Pt$_{7}$Ni$_{4}$ (P-1, No. 2) (+2% isotropic strain within the (010) plane) was studied in vdW-DF-cx, where its density of electronic states g(E) within roughly 0.4 eV on either side of the Fermi level equals 1.511 states/eV per atom, its spin polarisation of the electronic states near the Fermi level equals -35.48 % and its highest spin magnetic moment among all atomic sites equals 0.761 μB.
Within r2SCAN, Ti$_{7}$Pb$_{4}$ (R-3m, No. 166) is found to have a density of electronic states g(E) within roughly 0.4 eV on either side of the Fermi level of 1.006 states/eV per atom.
Hf6NO (R-3) was studied in LAK, where its density of electronic states g(E) within roughly 0.4 eV on either side of the Fermi level equals 0.418 states/eV per atom.
ReSTe (Cm, No. 8) was studied in r2SCAN+rVV10, where its density of electronic states g(E) within roughly 0.4 eV on either side of the Fermi level equals 0.287 states/eV per atom.
Within r2SCAN, VWMoMn (P4$_{2}$/mmc, No. 131) is found to have a density of electronic states g(E) within roughly 0.4 eV on either side of the Fermi level of 0.497 states/eV per atom and an E − E(F-43m ordering) of 9.030 meV/atom.
Within PBEsol, HfCrNi$_{6}$ (Pmm2, No. 25) (using the TaCrNi$_{6}$ cell parameters) is found to have a density of electronic states g(E) within roughly 0.4 eV on either side of the Fermi level of 0.953 states/eV per atom and a highest spin magnetic moment among all atomic sites of 1.207 μB.
Within r2SCAN, TaTi$_{7}$N$_{4}$ (P3m1, No. 156) is found to have a density of electronic states g(E) within roughly 0.4 eV on either side of the Fermi level of 0.646 states/eV per atom.
Within BEEF-vdW, HfCoPdIn (P4/nmm) (remark: doubtful) is found to have a density of electronic states g(E) within roughly 0.4 eV on either side of the Fermi level of 0.570 states/eV per atom, a spin polarisation of the electronic states near the Fermi level of 4.80 % and a highest spin magnetic moment among all atomic sites of 0.782 μB.